{"formula": "KBa2NbO5", "sg": "#140", "xc": "r2SCAN", "volume per atom [A^3/atom]": 18.6}
{"formula": "Si: the Si(001) surface with 1 Br, 1 Cl and 2 H added, structure b695f5", "xc": "PBEsol", "energy relative to the initial configuration [eV]": -1.56}
{"formula": "MgGaAlTe4", "sg": "#82", "xc": "r2SCAN+rVV10", "net spin moment [μB per atom]": 0.00}
{"formula": "strained hexagonal BN (ε = (+1.7, +1.7)%) with atoms B(0,0), B(1,1), N(-1,-1), N(0,0) and N(1,1) replaced by carbon and N(-1,0) by oxygen", "xc": "ΔSCF with r2SCAN (spin-purified singlet)", "no-phonon line energy [eV]": 2.566}